Simulation summary

Crystal, Symmetry, Case, Theory, Remark, Result
CH adsorbed on Ru(0001) precovered with 3.9 O per nm², -, 1.02 nm² cell, rev-vdW-DF2, this method missed its lab check on clean surfaces, "formation energy (reference species: CH₄(g), H₂(g)) 0.92 eV; shift in adsorption energy vs. the clean surface (positive if weaker) 0.49 eV"
gaseous GeCl2(PMe3)⁺, -, "doublet, cation of: dichloro(trimethylphosphine)germanium", ωB97X-D3(BJ), -, distance from the germanium centre to a ligand chlorine atom 2.123 Å; distance between Ge and P 2.348 Å; angle subtended at Ge by two Cl atoms 111 °; chlorine–germanium–phosphorus angle 102 °
elementary step Mo(C₆H₆)(CO)* + * → Mo(CO)* + C₆H₆* on Mo(110), -, -, harmonic transition-state theory on rev-vdW-DF2, "this method missed its lab check on barriers; close to its periodic image, so may depend on the cell's size", "log10 kf(200 °C) in s⁻¹ 5.1; log10 kf(300 °C) in s⁻¹ 6.5; log10 kf(400 °C) in s⁻¹ 7.5; log10 of the reverse rate constant in s⁻¹ at 300 °C, per site at unit coverages 10.0"
unsupported 5-cation-layer (111) slab cleaved from ferroelectric o-Hf₀.₅Zr₀.₅O₂ (Pca21), -, "polar axis along c, alternating Hf and Zr planes, 3 NH₃ adsorbed per 45 Å² surface cell on each side", PBEsol on r²SCAN+rVV10 geometries, not checked against measurements, parent-crystal ΔE vs. bulk monoclinic (P21/c) 55.2 meV per cation
beta-Si₃N₄, -, -, PBEsol, -, on-site force constant of Si along the softest direction 31.8 eV/Å²; on-site force constant of Si along the intermediate principal axis 35.1 eV/Å²; on-site IFC of Si (stiffest axis) 37.2 eV/Å²
interstitial H in amorphous In-Ga-Zn oxide (In:Ga:Zn = 2:3:1), -, mean over sites, HSE06, "a learned potential made the glass; not checked against measurements; some of its traps are shallow in r2SCAN, and may ionise in a larger cell", energy of a hydroxyl with two nearby trapped electrons relative to the hydride in charge state -1 -0.34 eV
BeSe, F-43m, "coherent twin boundary on (111), a rotation twin", PBEsol on r²SCAN geometries, -, "electron potential-energy step across the fault, towards the cation face -0.007 eV"
tetragonal ZrAl₃, -, Al3Zr-type structure, PBEsol + Boltzmann transport, the same calculation in r2SCAN missed its lab check, "electron mean free path λ along a at 295 K, from the ρλ product and the phonon-limited resistivity 19.7 nm; electron mean free path in the c direction at 295 K, as the ρλ product over the electron-phonon resistivity 18.5 nm; λe along a (current-weighted, T = 295 K) 20.6 nm; current-weighted electron mean free path along the c axis at 295 K 19.9 nm"
a-SiO₂ (4.1 OH/nm²), -, "Cl atom (bonded to Si; accepting an H bond from O; one of 2 alike) of intact adsorbed SiCl2, surface concentration Γ = 0.69 nm⁻²", PBEsol ΔSCF on r²SCAN+rVV10 geometries, "its lab check passed, but had no case like this; one small patch, and a learned potential made the glass; the surface is metastable, as it has a lower form; at best metastable, as a reacted form is lower", Cl 2p3/2 XPS peak position on a binding-energy scale zeroed at the adsorbate-free surface's vacuum level and calibrated with one measured line 204.84 eV
hydroxylated m-HfO₂(1̄11) with 2.3 terminal and 2.3 bridging OH groups per nm², -, "band of the antisymmetric deformation of CH3 bonded to Si (6 modes per cell) at the reacting site after the step O-H* + SiMe3(NMe2) → O-SiMe3* + HNMe2, 1.3 nm² surface cell", r²SCAN+rVV10, not checked against measurements; the product may have lower forms, "infrared intensity I⊥ (per cell, field perpendicular to the surface plane) 9.4 km/mol"
gaseous PtO(OH), -, name: hydroxooxoplatinum, ωB97M-V without VV10//ωB97X-D3(BJ), not checked against measurements, static isotropic electronic polarizability α_iso 6.73 Å^3
"layered hexagonal AlN doped with 16.7 cat% Sc, held flat", -, "wz (0001) in-plane lattice, ε∥ = -2%, 1 SQS, Al₄₀Sc₈N₄₈", PBEsol, not checked against measurements, cell length a 3.123 Å; c 4.536 Å
a-InGaZnO₄ (6.9 OH/nm²), -, "Cl atom (in Cl4Si2; bonded to Si; one of 4 alike) of the adsorbed product of the step O-H* + O-Si(SiCl3)Cl2* → (O)2Si(SiCl3)Cl* + HCl (earlier: Si2Cl6 binds at O-H and loses Cl as HCl; SiCl3 = trichlorosilyl), surface concentration Γ = 0.86 nm⁻²", r²SCAN+rVV10, "one small patch, and a learned potential made the glass; the surface is metastable, as it has a lower form; the product may have lower forms", interatomic distance between bonded Cl and Si atoms 2.04 Å; height z (z = 0 at the top heavy atom of the adsorbate-free surface) 3.7 Å
"ZrF₄ (β polymorph), (100) surface", -, "ligand transfer F* + HI → I* + HF, which hands I to a top Zr atom (originally bonded to 6 F), 1.54 nm² supercell", transition-state theory on ωB97M-V//r²SCAN+rVV10, r2SCAN+rVV10 missed its lab check on barriers; a lower path may exist; the products lie above the transition state, "common logarithm of the reaction frequency per free site in s⁻¹ at 150 °C, gas supplied at 1 Torr -1.3; common logarithm of the reaction frequency per free site in s⁻¹ at 250 °C, gas supplied at 1 Torr -0.7; common logarithm of the reaction frequency per free site in s⁻¹ at 350 °C, gas supplied at 1 Torr -0.2; log10 of the first-order rate constant in s⁻¹ for reaction of the adsorbed reactant at 150 °C 2.6; log10 of the first-order rate constant in s⁻¹ for reaction of the adsorbed reactant at 250 °C 4.5; log10 of the first-order rate constant in s⁻¹ for reaction of the adsorbed reactant at 350 °C 5.7"
amorphous indium zinc oxide with an atomic In:Zn ratio of 1:1, -, "Zn atom (bonded to 4 O; 3.54 Å from the defect) at interstitial H (charge -1; as H on metal; nearest metals In at 1.8 Å, In at 2.0 Å, In at 2.9 Å, In at 2.9 Å and In at 3.0 Å)", r2SCAN, "not checked against measurements; a learned potential made the glass; usually not the lowest form at this charge; without the cell's charged background, about 0.2 eV higher per unit of positive charge; with the core hole its sign may differ", Zn 1s BE shift (initial state only) vs. mean Zn BE of the defect-free film -0.12 eV; change in the atom's initial-state Zn 1s binding energy on introducing the defect -0.03 eV
hexagonal GeO₂, -, Y at the Ge position (YGe), DD-RSH-CAM, not converged with the cell's size; the host's gap may be too wide; this method missed its lab check, (0/3+) thermodynamic transition level above the valence band edge 3.56 eV; (0/3+) thermodynamic transition level below the conduction band edge 5.10 eV